Calculated properties

Calculations on gaseous TiCl3(hmds) (name: (bis(trimethylsilyl)amido)trichlorotitanium) with ωB97M-V//ωB97X-D3(BJ) yield an E(cation//cation) − E(cation//neutral) of -0.60 eV and an energy change on structural relaxation of the anion after vertical electron attachment of -0.72 eV. Calculations on gaseous Sc(NH2)(OiPr)2 (name: amidodiisopropoxoscandium) with ωB97M-V//ωB97X-D3(BJ) yield an E(cation//cation) − E(cation//neutral) of -0.68 eV.